DFT results

compound, symmetry, system, theory, result, measured
HfW2Re, "Fm-3m, #225", -, r2SCAN, density 18.60 g/cm3; energy relative to competing phases 222 meV atom⁻¹; cohesive energy per atom 7.47 eV/atom; total density of states (TDOS) at EF 0.33 per eV per atom, -
PbPo, P63/mmc, -, r2SCAN+rVV10, density 9.45 g/cm3; energy relative to competing phases 100 meV atom⁻¹; cohesive energy per atom 3.01 eV/atom; total density of states (TDOS) at EF 0.05 per eV per atom, "PbPo (halite, Fm-3m): density = 9.6 g/cm³"
TiNbB4, "P6/mmm, #191", -, PBEsol, density 5.84 g/cm3; energy relative to competing phases -4 meV atom⁻¹; total density of states (TDOS) at EF 0.24 per eV per atom, -
Os2TaGa, "Fm-3m, #225", -, r2SCAN+rVV10, density 17.73 g/cm3; energy relative to competing phases -111 meV atom⁻¹; cohesive energy per atom 7.53 eV/atom; total density of states (TDOS) at EF 0.04 per eV per atom, -
Lu3HfTe4, "R-3m, #166", without spin polarization, r2SCAN+rVV10, density 9.63 g/cm3; cohesive energy per atom 4.82 eV/atom; total density of states (TDOS) at EF 0.597 per eV per atom, -
SrCa6Pd3O12, P1, -, r2SCAN, density 4.92 g/cm3; energy relative to competing phases 23 meV atom⁻¹; cohesive energy per atom 5.04 eV/atom, -
Rb5Li8Mg6H8F17, "Amm2, #38", -, r2SCAN+rVV10, density 3.23 g/cm3; energy relative to competing phases 33 meV atom⁻¹; cohesive energy per atom 3.86 eV/atom, -
Al6WO12, "R-3, #148", -, r2SCAN, density 5.29 g/cm3; energy relative to competing phases 29 meV atom⁻¹; cohesive energy per atom 6.41 eV/atom, -
AuSbTe3, "R-3m, #166", -, r2SCAN+D4, density 8.32 g/cm3; energy relative to competing phases 56 meV atom⁻¹; total density of states (TDOS) at EF 0.48 per eV per atom, -
WRhPt, Imm2, -, r2SCAN, density 18.10 g/cm3; energy relative to competing phases -4 meV atom⁻¹; cohesive energy per atom 6.67 eV/atom; total density of states (TDOS) at EF 0.53 per eV per atom, -
Li4CoCuN2, "P6/mmm, #191", -, r2SCAN+rVV10, density 3.43 g/cm3; energy relative to competing phases 30 meV atom⁻¹; cohesive energy per atom 3.49 eV/atom, -
KBaP, Pnma, -, r2SCAN+rVV10, density 3.53 g/cm3; energy relative to competing phases 45 meV atom⁻¹; cohesive energy per atom 3.10 eV/atom, -
Ge4CO6, "F-43m, #216", -, r2SCAN, density 3.99 g/cm3; energy relative to competing phases 206 meV atom⁻¹; cohesive energy per atom 4.93 eV/atom, -
MoO, P42/mmc, -, r2SCAN+U, density 6.50 g/cm3, -
Zn3BeSi2O8, "R3, #146", -, r2SCAN, density 4.08 g/cm3; energy relative to competing phases 5 meV atom⁻¹; cohesive energy per atom 5.32 eV/atom, -
SrSiO3, Pm-3m, -, r2SCAN, density 5.55 g/cm3; energy relative to competing phases 284 meV atom⁻¹; cohesive energy per atom 5.96 eV/atom, "SrSiO3 (monoclinic, C2/c): density = 3.65 g/cm³"